We ran DFT-r2SCAN on polar orthorhombic (Pca21) Hf₀.₅Zr₀.₅O₂ with Ti on 6.25% of the cation sites ((111) film at +2% biaxial strain, one quasi-random Hf15Zr15Ti2O64 cell, single domain, axis 1 the long one and 3 along the polarization as counted from fluorite) (remark: not checked against measurements) and found that its C11 is 186 GPa, its C22 is 359 GPa, its C33 is 360 GPa, its C23 is 104 GPa, its C13 is 33 GPa and its C12 is 60 GPa. When a Ga atom (neighbours O at 1.83, 1.88, 1.94 and 2.08 Å; nearest metal Ga at 2.72 Å; 1.84 Å from the defect) at an O vacancy (charge +1; the missing O was bonded to 2 Ga and 1 Zn; nearest metals Ga at 1.6 Å, Ga at 1.8 Å, Zn at 2.5 Å, Ga at 3.0 Å and Zn at 3.3 Å) in amorphous Ga-Zn oxide (Ga:Zn = 1:1) is calculated with LAK on r2SCAN geometries (remark: a learned potential made the glass; this form is never the stable one in HSE06), the s-channel spin population in the atom's projector augmented-wave sphere is 0.020 electrons, the p spin population ρ_p inside the atom's PAW sphere is 0.042 electrons and the local d spin magnetization in the PAW sphere is 0.017 electrons. When a Ga atom (bonded to 4 O at 1.84 to 1.89 Å) in non-crystalline In–Ga–Zn oxide with [In]:[Ga]:[Zn] = 3:1:1 (defect-free, quenched sample 3) is calculated with r2SCAN with semicore states (remark: such values missed their lab check; a learned potential made the glass), the ⁷¹Ga quadrupole coupling C_Q (eQV_zz/h) is 15.4 MHz. We ran r2SCAN ΔSCF on r2SCAN+rVV10 geometries on an O atom (in Cl2HOSi; bonded to H and Si; accepting an H bond from O, donating an H bond to O) of the adsorbed product of the step O-SiCl3* + H2O → O-SiCl2(OH)* + HCl (earlier: SiCl4 binds at O-H and loses Cl as HCl) on α-cristobalite SiO2(101) with 4.9 single silanols per nm² (coverage 0.61 per nm²) (remark: its lab check passed, but had no case like this; the product may have lower forms) and found that its O 1s BE (vs. E_vac of the adsorbate-free surface, one-point calibration to experiment) is 538.53 eV, its O 1s relative binding energy (substrate line set to zero) is 0.56 eV, its O 1s CLS in the initial-state approximation, relative to the substrate peak is 0.22 eV and its final-state component of the O 1s CLS (referenced to the substrate line) is 0.34 eV. We ran r2SCAN+rVV10//rev-vdW-DF2 on the reaction N2H4* → 2 NH2* on Ru(0001) precovered with 1.3 (EtCp) per nm² (1.59 nm² cell) (remark: the same calculation in rev-vdW-DF2 missed its lab check on clean surfaces' barriers; the clean surface's cell may differ in width) and found that its change in apparent activation energy relative to the clean surface, both measured from the gas phase is 0.31 eV. We ran HSE06 on r2SCAN geometries on a Zn atom (neighbours O at 1.94, 1.96 and 1.98 Å; nearest metal Zn at 2.93 Å; 1.8 Å from the defect) with the most spin in its sphere at an O vacancy (charge +1; the missing O was bonded to 1 In and 3 Zn; nearest metals Zn at 1.8 Å, Zn at 2.0 Å, Zn at 2.4 Å, In at 2.6 Å and Zn at 3.1 Å) in amorphous In-Zn mixed oxide with a molar In-to-Zn ratio of 1:3 (remark: a learned potential made the glass; it may ionize in a larger cell; this form is never the stable one in HSE06) and found that its s-channel spin population in the atom's projector augmented-wave sphere is 0.047 electrons, its p spin population ρ_p inside the atom's PAW sphere is 0.040 electrons and its local d spin magnetization in the PAW sphere is 0.003 electrons. When an O atom (bonded to 1 In, 1 Ga and 2 Zn; 3.16 Å from the defect) at an O vacancy (charge +2; the missing O was bonded to 3 In and 1 Zn; nearest metals Zn at 1.9 Å, In at 1.9 Å, In at 2.6 Å, In at 2.9 Å and In at 3.0 Å) in non-crystalline In–Ga–Zn oxide with [In]:[Ga]:[Zn] = 3:1:2 is calculated with DFT-r2SCAN (remark: such values missed their lab check; a learned potential made the glass), the NQCC C_Q for ¹⁷O is -3.36 MHz and the EFG tensor asymmetry is 0.76. When Mo(CO)₅⁻ formation from gaseous Mo(CO)₅(PH₃) by electron-induced dipolar dissociation with loss of PH₃⁺ is calculated with B2GP-PLYP-D3(BJ)//ωB97X-D3(BJ) (remark: not checked against measurements), the thermodynamic energy threshold E_thr at 0 K is 9.36 eV. When the gas-phase dissociative electron attachment e⁻ + TaEtCl4 → TaEtCl3⁻ + Cl is calculated with PBE0-D3(BJ)//ωB97X-D3(BJ) (remark: not checked against measurements; a ground state's spin is unsure), the thermodynamic energy threshold E_thr at 0 K is 2.52 eV. When an unsupported 0.75-nm-thick nanosheet with (100) faces, made of IrAl [Pm-3m, cubic] (5 atomic layers, both faces Al-terminated, 300 K, current along [010]) is calculated with DFT-r2SCAN (remark: not checked against measurements; magnetic here, unlike the bulk, perhaps spuriously), the width-normalised ballistic conductance for a chemical potential shift of -0.2 eV is 4.73 G₀/nm, the width-normalised ballistic conductance for a chemical potential shift of -0.1 eV is 4.38 G₀/nm, the width-normalised ballistic conductance for a chemical potential shift of +0.1 eV is 4.34 G₀/nm and the width-normalised ballistic conductance for a chemical potential shift of +0.2 eV is 4.84 G₀/nm. We ran r2SCAN+rVV10 on the reaction Sc* + F* + HCOOH(g) → Sc(HCOO)* + HF(g) at a top Sc atom (originally bonded to 5 F) on 5-coordinated surface site of ScF₃ (100) (1.62 nm² cell) (remark: not checked against measurements) and found that its energy change on ligand uptake is -0.75 eV. We ran r2SCAN+rVV10//rev-vdW-DF2 on the reaction TiF3* → TiF2* + F* on Si-terminated C54-TiSi2(111) precovered with 8.8 Si per nm² (1.36 nm² cell) (remark: the same calculation in rev-vdW-DF2 missed its lab check on clean surfaces' barriers) and found that its energy barrier for the surface reaction from the adsorbed initial state is 0.49 eV, its reverse activation barrier from the separately adsorbed products is 0.68 eV and its change in apparent activation energy relative to the clean surface, both measured from the gas phase is -0.01 eV. When the gas-phase reaction TaH3Cp2 → TaH3Cp + Cp is calculated with a collision-limit estimate on CCSD(T)//PBE0-D3(BJ) with Lindemann falloff (remark: not checked against measurements), the log10 of the upper limit to the rate constant in s⁻¹ at 300 °C in 100 Pa of N₂ is -21.3. We ran transition-state theory on HSE06-D3(BJ)//r2SCAN+rVV10 on H2O adsorbed on a full inhibitor layer of trimethoxy(propyl)silane (bound by Si(nPr)(OMe)3 + H* → SiC5H13O2* + CH4O; 2.0 per nm²) on a-TiO₂ with an OH site density of 4.1 sites/nm² (1.46 nm² cell) (remark: r2SCAN+rVV10 missed its lab check on layers' densities and losses; one patch of a glass that a learned potential made; the reference surface relaxed to a lower form) and found that its activation energy for molecular desorption from the Arrhenius equation at 250 °C is 0.68 eV, its log10(k_des/s⁻¹) for molecular desorption at 150 °C is 8.1, its log10(k_des/s⁻¹) for molecular desorption at 250 °C is 9.6, its log10(k_des/s⁻¹) for molecular desorption at 350 °C is 10.7 and its log10(k_des/s⁻¹) for molecular desorption at 450 °C is 11.4. When a pair of neutral Be and Mo atoms in vacuum (lowest electronic state found, classical scattering by the repulsive part of the potential, Be striking Mo at rest, by laboratory energy) is calculated with scalar-relativistic r2SCAN (remark: not checked against measurements), the nuclear stopping cross section per target atom at a projectile energy of 109 eV is 37.9 eV Å², the nuclear stopping cross section per target atom at a projectile energy of 328 eV is 61.8 eV Å², the nuclear stopping cross section per target atom at a projectile energy of 1094 eV is 91.3 eV Å² and the nuclear stopping cross section per target atom at a projectile energy of 3282 eV is 111 eV Å². We ran ωB97M-V with measured sublimation enthalpies and rev-vdW-DF2's formation energy of the solid on the reaction Co(acac)3(g) + 3/2 SiH3Cl(g) → CoSi(s) + 9/4 CH3CHCHC(CH3)O(g) + 1/2 SiHCl3(g) + 15/4 CO(g) + 7/2 H2(g) (acac: acetylacetonate) (remark: this method missed its lab check) and found that its enthalpy change of the reaction at 298 K is 2.74 eV. When layered hexagonal Ga₀.₇₅Sc₀.₂₅N alloyed with Al (8.33% of the cation sublattice), flat layers imposed (stress-free, one quasi-random Ga32Sc12Al4N48 cell) is calculated with r2SCAN+rVV10, the cell volume normalised by the number of cation sites is 22.85 Å^3 and the axial ratio is 1.329. When a single Si_Al defect in the first atomic layer of CoAl(110) (Al/Co termination) is calculated with r2SCAN+rVV10 on rescaled rev-vdW-DF2 geometries (remark: the same calculation in rev-vdW-DF2 missed its lab check on pure metals; the slab may have a lower magnetic state), the substitution energy of Si for Al relative to bulk Si and bulk Al is -0.39 eV and the solute segregation energy (zero at the corresponding site 4.1 Å deep, negative where this site is more stable) is -0.34 eV. We ran a mean-field microkinetic model on optB88-vdW//rev-vdW-DF2 (worse than guessing on published processes) on the three-step CpMo(CO)2(NO)–HI–H₂ sequence for thermal ALD of Mo on Mo(110) (doses: 10 Pa for 2 s then 100 Pa for 10 s then 100 Pa for 10 s, with 5 s purges) (remark: this model missed its lab check; the model has no sink for the precursor's carbon, so any that stays limits growth; no growth of Mo, with solid C favoured; that may be false, as this functional puts deposition too far uphill) and found that its net growth per cycle of molybdenum at a deposition temperature of 100 °C is 0.00 atoms/nm², its net growth per cycle of molybdenum at a deposition temperature of 200 °C is 0.00 atoms/nm², its net growth per cycle of molybdenum at a deposition temperature of 300 °C is 0.00 atoms/nm² and its net growth per cycle of molybdenum at a deposition temperature of 400 °C is 0.0094 atoms/nm². When the hydrolysis of the Ge–H bond in the germanium cluster model GeH(GeH₃)F–H in aqueous solution (3 further explicit waters, in pure water, associative path) is calculated with PBE0-D3(BJ)/SMD//B3LYP-D4 (remark: this method missed its lab check; ωB97M-V's barriers for Ge and SiGe are far above those from measured etch rates), the ΔG‡ at 25 °C (maximum rise in G from the reactants or any prior minimum) is 128.3 kJ/mol and the log10 of the per-bond transition state theory rate in s⁻¹ at 25 °C in pure H2O is -9.7. We ran transition-state theory on CCSD(T)//PBE0-D3(BJ) on the gas-phase reaction SiMe3(NEt2) → SiMe3(NHEt) + C2H4 (remark: not checked against measurements) and found that its log10[k∞(200 °C)/s⁻¹] is -17.9, its log10[k∞(300 °C)/s⁻¹] is -12.4 and its log10[k∞(400 °C)/s⁻¹] is -8.6. When a Ni(PF₃)₃ surface species on NiSi(010) with Ni and Si in the outermost layer (axis lengths b < a < c) is calculated with rev-vdW-DF2 (remark: this method missed its lab check; the surface itself rearranges), the formation energy (reference phases: Ni(s), HF(g), PH₃(g), H₂(g)) is -7.06 eV. When gaseous PH2I (name: iodophosphine) is calculated with ωB97M-V//ωB97X-D3(BJ), the vertical ionization potential is 9.33 eV. We ran DFT-PBEsol on the band of the bend of OH bonded to Ga (one mode per cell) at the reacting site after the step H2O(g) → OH* + H* (at two bonded surface atoms (bare Ga and bare N)) on clean GaN(10-10) (1.3 nm² cell) (remark: not checked against measurements; the product may have lower forms; rough, from few k-points) and found that its IR intensity per cell summed over both in-plane directions is 150 km/mol.